[r²SCAN+U] NaFe(PO4)(OH) (P-1): E_f = -2.09 eV atom⁻¹
[r²SCAN+D4] (SeCl3)(ClO4) (P-3): E_f = -0.14 eV atom⁻¹
[DFT (r2SCAN)] Ba5PdTl2 (Fmmm): E_f = -0.44 eV atom⁻¹
[DFT (r2SCAN)] BeCrF3 (Pm-3m): E_f = -2.28 eV atom⁻¹
[DFT-PBE] Na2Be5As4 (Cm): E_f = -0.21 eV atom⁻¹
[DFT (r2SCAN)] K2Ti5O8N2 (C2/m): E_f = -2.76 eV atom⁻¹
[r²SCAN+rVV10] CsMgAs (P4/nmm): E_f = -0.86 eV atom⁻¹
[r²SCAN+rVV10] AgNbI6 (C2221): E_f = -0.42 eV atom⁻¹
[DFT (r2SCAN)] Na3ScThO5 (Cm): E_f = -2.88 eV atom⁻¹
[r²SCAN+U] Ti4F9 (Pm-3m): E_f = -3.27 eV atom⁻¹
[DFT (r2SCAN)] Li5CuSbAs (Pmma): E_f = -0.64 eV atom⁻¹
[DFT (r2SCAN)] PbPt2O4 (P-1): E_f = -0.86 eV atom⁻¹
[HSEsol] RbAuF4 (I4/mcm): E_f = -1.84 eV atom⁻¹
[HSEsol] Cd2SiTe4 (I-4): E_f = -0.34 eV atom⁻¹
[hybrid DFT (HSE06)] Na2H2F3(HF2) (P2): E_f = -2.14 eV atom⁻¹
[r²SCAN+rVV10] Cs9Mn2Te4Cl5 (I4/mmm): E_f = -1.68 eV atom⁻¹
[DFT (r2SCAN)] BaHg2Pb2 (I4/mmm): E_f = -0.39 eV atom⁻¹
[DFT (r2SCAN)] Th2MnSi5 (Amm2): E_f = -0.50 eV atom⁻¹
[DFT (r2SCAN)] Fe6N5 (R-3m): E_f = -0.05 eV atom⁻¹
[r²SCAN+rVV10] Ca5Pb2S2I10 (P3m1): E_f = -1.60 eV atom⁻¹
[hybrid DFT (HSE06)] Hf11Ge5O32 (P2): E_f = -2.98 eV atom⁻¹
[DFT (r2SCAN)] Sr2YInTe4 (C2/m): E_f = -1.56 eV atom⁻¹
[r²SCAN+rVV10] Cs2P4S11 (C2): E_f = -0.57 eV atom⁻¹
[DFT (r2SCAN)] Na3AsS4 (I-43m): E_f = -0.92 eV atom⁻¹
[DFT (r2SCAN)] Ti6CuZn2 (I4/mmm): E_f = -0.16 eV atom⁻¹
[r²SCAN+rVV10] NaYSi2O4(OH)4 (C2): E_f = -2.38 eV atom⁻¹
[DFT (r2SCAN)] Lu6VSb2 (Cmcm): E_f = -0.48 eV atom⁻¹
[DFT-PBE] cubic CoZrF6 (Fm-3m): E_f = -2.99 eV atom⁻¹
[hybrid DFT (HSE06)] spinel Y2ZnS4: E_f = -1.90 eV atom⁻¹
[DFT (r2SCAN)] Li3Ni2Si2 (R-3m): E_f = -0.43 eV atom⁻¹
[DFT-PBE] SrSiO3 (P21): E_f = -2.96 eV atom⁻¹; vs expt.: SrSiO3 (hexagonal): formation enthalpy = -1646 kJ/mol
[DFT (r2SCAN)] Ca2PdGe (Cmcm): E_f = -0.75 eV atom⁻¹